Computed values

diamond-cubic Ge (#227), interstitial Ti atom, at the measured lattice, charge +1, spin 3/2, about Td symmetry, nucleus: Ge with 4 Ge at 2.45 Å, 8.49 Å from the atom with the most spin, mean of 12 alike by PBEsol on HSE06 geometries (remark: the isotropic part lacks core polarization) => ⁷³Ge isotropic HF parameter a -0.58 MHz, anisotropic ⁷³Ge hyperfine coupling constant b (A∥ = a + 2b) 0.00 MHz